Calculated properties

formula; symmetry; functional; remark; calculated least direct gap [eV]
Dy1 Li1 O2; Pnma; HSE06; 4f levels left out; 6.34